Calculated properties

silanol-terminated SiO$_2$ (α-cristobalite, (101) face) with 4.9 single ≡Si–OH sites per nm², C atom (in a molecule with no bond to the surface; bonded to O and 2 C) of intact adsorbed acetone, θ = 0.61 nm⁻² by r2SCAN ΔSCF on r2SCAN+rVV10 geometries (remark: its lab check passed, but had no case like this; less sure, as electrons probably drifted into a level that the hole pulls down) -> C 1s binding energy (referenced to the vacuum level of the adsorbate-free surface, calibrated to one measured line) 294.11 eV